Simulation summary

β-Si₃N₄(0001) with NH₂ and NH coverages of 6.0 and 6.0 nm⁻², band of the scissor of NH2 bonded to Si (6 modes per cell) at the reacting site before the step N-H* + HfBr4 → N-HfBr3* + HBr, 1.5 nm² surface cell; PBEsol (remark: not checked against measurements; rough, from few k-points); infrared intensity (per cell, summed over both in-plane directions) 41 km/mol
bare (101̄0) surface of AlN, band of the C-H stretch of CH3 bonded to N (the 5th highest in wavenumber of 6 such; one mode per cell) at the reacting site after the step Hf(NMe2)4 → Hf(NMe2)3* + NMe2*, 0.9 nm² surface cell; r2SCAN+rVV10 (remark: not checked against measurements; the product may have lower forms); infrared intensity (per cell, field normal to the surface) 0.8 km/mol
amorphous SiO2 with 4.1 OH per nm², band of the Si-O stretch of O bonded to C and Si (mixed with the symmetric Si-O stretch of O bonded to two Si; O-C stretch of CH3 bonded to O; 2 modes per cell) at the reacting site after the step O-H* + Si(nPr)(OMe)3 → O-Si(OMe)3* + C3H8, 1.5 nm² cell; r2SCAN+rVV10 (remark: not checked against measurements; one small patch, and a learned potential made the glass; the product may have lower forms); infrared intensity (per cell, field normal to the surface) 18 km/mol
clean (0001) surface of ruthenium, band of the antisymmetric C-H stretch of CH3 bonded to Al (2 modes per cell) at the reacting site after the step AlMe2(OiPr) → AlMe(OiPr)* + Me*, 1.0 nm² surface cell; PBEsol (remark: not checked against measurements; the product may have lower forms); infrared intensity (per cell, field normal to the surface) 0.7 km/mol
HfO₂ (amorphous, surface OH: 6.7 nm⁻²), band of the bend of OH bonded to two Hf (the highest in wavenumber of 4 such; one mode per cell) at the reacting site after the step O-H* + HfCl4 → O-HfCl3* + HCl, 1.2 nm² surface cell; PBEsol (remark: not checked against measurements; one small patch, and a learned potential made the glass; the product may have lower forms; rough, from few k-points); infrared intensity (per cell, summed over both in-plane directions) 20 km/mol
Si(001)-(2×1) surface terminated with hydrogen except at the reaction site, band of the twist of GeH2 bonded to Ge and Si (mixed with the wag of GeH2 bonded to Ge and Si; one mode per cell) at the reacting site after the step Ge2H6(g) → Ge2H5* + H* (at the two atoms of one dimer (bare Si and bare Si)), 2.4 nm² surface cell; rev-vdW-DF2 (remark: not checked against measurements; the product may have lower forms); infrared intensity (per cell, field normal to the surface) 22 km/mol
Ir(111) with 0.25 ML of O in fcc hollows, (2×2), band of the C-H stretch of CH bonded to two C and Ru (the higher in wavenumber of 2 such; 8 modes per cell) at the reacting site after the step RuCp2 → C10H9Ru* + H* (RuCp2 dissociates at a C-H bond of a ring), 1.0 nm² surface cell; r2SCAN+rVV10 (remark: not checked against measurements; the product may have lower forms); infrared intensity (per cell, field normal to the surface) 17 km/mol
Ge(100)-(2×1) with 0.5 ML OH and 0.5 ML H (one of each on every dimer, OH all on one side of the row), band of the N-C stretch of CH2 bonded to C and N (mixed with the C-C stretch of CH3 bonded to C; rock of CH3 bonded to C; 2 modes per cell) at the reacting site after the step O-H* + Hf(NEtMe)4 → O-Hf(NEtMe)3* + HNEtMe, 1.3 nm² surface cell; rev-vdW-DF2 (remark: not checked against measurements; the product may have lower forms); infrared intensity (per cell, field normal to the surface) 2.6 km/mol
clean (110) surface of molybdenum, band of the symmetric Mo-Si stretch of SiH bonded to four Mo (one mode per cell) at the reacting site after the step SiH2Cl* → SiH2* + Cl* (earlier: SiH2Cl2 dissociates at its bond to Cl), 1.1 nm² surface cell; rev-vdW-DF2 (remark: not checked against measurements; the product may have lower forms); infrared intensity (per cell, field normal to the surface) 1.0 km/mol
InGaZnO₄ (amorphous, surface OH: 6.9 nm⁻²), band of the rock of CH3 bonded to Si (mixed with the antisymmetric Si-C stretch of CH3 bonded to Si; the 3rd highest in wavenumber of 3 such; one mode per cell) at the reacting site before the step O-H* + O-SiMe2(NMe2)* → (O)2SiMe2* + HNMe2 (earlier: SiMe2(NMe2)2 binds at O-H and loses NMe2 as HNMe2), 1.2 nm² surface cell; PBEsol (remark: not checked against measurements; one small patch, and a learned potential made the glass; rough, from few k-points); infrared intensity (per cell, summed over both in-plane directions) 31 km/mol
hydroxylated (0001) surface of α-Al₂O₃ at a bridging OH coverage of 15.3 nm⁻², band of the rock of CH2 bonded to C and Ru (mixed with the bend of OH bonded to two Al; twist of CH2 bonded to C and Ru; the 3rd highest in wavenumber of 3 such; one mode per cell) at the reacting site after the step Ru(dmbd)(CO)3 → Ru(dmbd)(CO)2* + CO (dmbd = 2,3-dimethylbutadiene), 1.4 nm² surface cell; rev-vdW-DF2 (remark: not checked against measurements; the product may have lower forms); infrared intensity (per cell, field normal to the surface) 7.9 km/mol
hydroxylated hexagonal La₂O₃(0001) with 10.0 × 10¹⁴ OH per cm², band of the O-H stretch of hydrogen-bonded OH bonded to Hf and two La (one mode per cell) at the reacting site before the step O-HfCl3* + H2O → O-HfCl2(OH)* + HCl (earlier: HfCl4 binds at O-H and loses Cl as HCl), 1.2 nm² surface cell; PBEsol (remark: not checked against measurements; one of several forms of this termination); infrared intensity (per cell, field normal to the surface) 3.5 km/mol